Crystal; System; Functional; Remark; Result
α-cristobalite SiO2(101) surface with 4.9 single silanol groups/nm²; reaction OH* + NH3 → NH2* + H2O (surface group's replacement), 1.63 nm² cell; transition-state theory on HSE06-D3(BJ)//r²SCAN+rVV10; "not checked against measurements; a higher saddle may lie on the way"; "log10 of the rate of crossing the barrier in s⁻¹ (from the gas at 1 Torr, per free site, 100 °C) -13.3; log10 of the rate of crossing the barrier in s⁻¹ (from the gas at 1 Torr, per free site, 200 °C) -10.2; log10 of the rate of crossing the barrier in s⁻¹ (from the gas at 1 Torr, per free site, 300 °C) -8.2; log10 of the rate of crossing the barrier in s⁻¹ (from the gas at 1 Torr, per free site, 400 °C) -6.7; log10 of the rate constant of crossing the barrier in s⁻¹ (from the adsorbed state, 100 °C) -12.1; log10 of the rate constant of crossing the barrier in s⁻¹ (from the adsorbed state, 200 °C) -7.2"
hydroxylated rutile SnO2(110), with 4.7 terminal OH and 4.7 bridging OH per nm²; "reaction O-SnI3* + H2O → O-SnI2(OH)* + HI (co-reactant's ligand exchange; following O-H* + SnI4 → O-SnI3* + HI; the grafted Sn is bonded to one O and one OH of the surface), 1.29 nm² cell"; transition-state theory on RPBE//r²SCAN+rVV10; "r2SCAN+rVV10 missed its lab check on barriers; sensitive to the slab's thickness; the products lie above the transition state; the saddle may be that of another motion"; "log10 of the rate of crossing the barrier in s⁻¹ (from the gas at 1 Torr, per free site, 100 °C) -6.3; log10 of the rate of crossing the barrier in s⁻¹ (from the gas at 1 Torr, per free site, 200 °C) -4.2; log10 of the rate of crossing the barrier in s⁻¹ (from the gas at 1 Torr, per free site, 300 °C) -2.9; log10 of the rate of crossing the barrier in s⁻¹ (from the gas at 1 Torr, per free site, 400 °C) -1.9"
bare ZrN(100); "etch step *NH + HF(g) → F (on 1 Zr) + *NH-H (HF splitting its H-F bond; once the site has reacted with 1 HF), 1.36 nm² cell"; transition-state theory on RPBE//r²SCAN+rVV10; "not checked against measurements; a barrierless path may exist"; "log10 of the rate of crossing the barrier in s⁻¹ (from the gas at 1 Torr, per free site, 600 °C) 3.6; log10 of the rate constant of crossing the barrier in s⁻¹ (from the adsorbed state, 25 °C) 2.0; log10 of the rate constant of crossing the barrier in s⁻¹ (from the adsorbed state, 250 °C) 6.9; log10 of the rate constant of crossing the barrier in s⁻¹ (from the adsorbed state, 600 °C) 9.6"
H-saturated Ge(100)-(2×1) dimer surface, one H per dimer atom; "reaction Ge-H* + Si2Cl6 → Ge-Si(SiCl3)Cl2* + HCl (ligand exchange on a hydrogen-ended surface; SiCl3 = trichlorosilyl), 1.28 nm² cell"; transition-state theory on rev-vdW-DF2//r²SCAN+rVV10; not checked against measurements; "log10 of the rate of crossing the barrier in s⁻¹ (from the gas at 1 Torr, per free site, 100 °C) -13.8; log10 of the rate of crossing the barrier in s⁻¹ (from the gas at 1 Torr, per free site, 200 °C) -10.7; log10 of the rate of crossing the barrier in s⁻¹ (from the gas at 1 Torr, per free site, 300 °C) -8.6; log10 of the rate of crossing the barrier in s⁻¹ (from the gas at 1 Torr, per free site, 400 °C) -7.1; log10 of the rate constant of crossing the barrier in s⁻¹ (from the adsorbed state, 100 °C) -6.2; log10 of the rate constant of crossing the barrier in s⁻¹ (from the adsorbed state, 200 °C) -2.0"